First-principles data

At the LAK on r2SCAN geometries level, an In atom (bonded to 5 O at 2.11 to 2.22 Å) in a-In–Ga–Zn–O with cation ratio In:Ga:Zn = 5:1:3 (pristine, quenched model 1) (remark: such values missed their lab check, which had only other elements; a learned potential made the glass) shows a quadrupole coupling constant C_Q of ¹¹⁵In of 179 MHz.
According to r2SCAN+rVV10, one Ca atom on free-standing graphene with a trivacancy (where it lands) has a Ca Bader charge of 1.48 e, a site-projected moment of Ca (Hirshfeld scheme) of 0.00 Bohr magnetons, a total magnetic moment of 0 Bohr magnetons and a nearest-neighbor Ca–C distance of 2.27 Å.
At the PBE0-D3(BJ) level, gaseous Ag(iPr-fmd) (iPr-fmd: N,N'-diisopropylformamidinato) shows a magnitude of the dipole moment of 1.56 D, a HOMO energy level of -5.28 eV, a calculated ε_LUMO − ε_HOMO of 3.18 eV, a zero-point correction of 563.6 kJ/mol, a standard entropy S° at 298 K of 474 J/(mol K) and a strongest IR band position (harmonic) of 1626 cm^-1.
According to HSE06 + transition-state theory with r2SCAN prefactors, V_O defect in amorphous InGaZnO₄ generated with a cooling rate of 3 K/ps (average of all samples) (remark: a learned potential made the glass; not checked against measurements) has a log D (base 10, D in cm²/s) at 100 °C with EF pinned at the CBM and trapping in the 0 charge state of -22.7, a log D (base 10, D in cm²/s) at 200 °C with EF pinned at the CBM and trapping in the 0 charge state of -18.0, a log D (base 10, D in cm²/s) at 300 °C with EF pinned at the CBM and trapping in the 0 charge state of -15.0 and a log D (base 10, D in cm²/s) at 400 °C with EF pinned at the CBM and trapping in the 0 charge state of -12.9.
According to rev-vdW-DF2, SiH3SiH2SiH2 adsorbed on Si-terminated CoSi2(111) precovered with 6.3 CH2CHCH2 per nm² (1.12 nm² cell) (remark: the surface itself rearranges; the layer rearranges into a higher form than its reference, and a lower one may exist; an adsorbed state may be short-lived; the search may have missed a lower arrangement of the layer) has a net atoms-in-molecules (AIM) charge of the adsorbate of -0.03 e, a change in surface work function after adsorption of 0.00 eV and a top harmonic vibrational frequency of the adsorbed species of 2239 cm^-1.
According to HSE06, interstitial N in monoclinic HfO2 in P21/c (remark: a lower state may be missing; the guest may have taken a host atom's site; the host's gap may be too narrow; this method missed its lab check) has an ε(-/3-) − Ev of 3.51 eV and an Ec − ε(-/3-) of 2.17 eV.
At the rev-vdW-DF2 level, breakdown of Ru(PF₃)₂ already adsorbed on ruthenium (0001) into Ru(PF₃)* and PF₃* (remark: an earlier saddle may be higher) shows a Ru–P distance in the transition state, breaking bond of 3.33 Å, a rigid-slab imaginary frequency at the first-order saddle point, given as a positive number of 32 cm^-1, a net atomic Bader charges summed over the adsorbate in the transition state of -0.13 e and a change in forward activation energy on including zero-point energy of -0.01 eV.
At the r²SCAN level, a freestanding 0.57-nm-thick (110)-oriented thin film of CuAl₂ in I4/mcm, #140 (5 atomic planes, both surfaces truncated at the Al plane 1.35 Å above the next Al plane, ordered array of 4.9 N adatoms per nm² on the upper surface) shows an optimized spacing between layers 1 and 2, counted from the top surface of 1.333 Å, an optimized spacing between layers 2 and 3, counted from the top surface of 0.855 Å and an optimized spacing between layers 3 and 4, counted from the top surface of 1.046 Å.